Computed values

| Compound | Symmetry | Theory | Average volume per atom [Å³ per atom] |
|---|---|---|---|
| RaPuF6 | No. 166 | r2SCAN+U | 28.4 |
| Ca6PdIn5 | No. 71 | r2SCAN | 27.1 |
| Mg3Pt12Cu | No. 123 | r2SCAN | 15.0 |
| ScAu5Zn6 | No. 71 | r2SCAN | 16.1 |